Computed values

a free-standing (101) film of 6 cation layers cut from tetragonal (P42/nmc) ZrO2, indexed on a 3.6 × 3.6 × 5.2 Å cell, bare, doped with 1 Sr for Zr and 1 O vacancy per 45 Å² cell, dopants in the outermost cation layer | r2SCAN+rVV10 (remark: not checked against measurements) | average effective coordination number (ECN) of strontium atoms: 7.0 | average length of the bonds formed by strontium: 2.509 Å | average Bader effective charge of Sr: 1.63 e | shortest Sr–V_O distance: 4.05 Å | mean per-bond change in bond vector at large distances from the dopants: 0.02 Å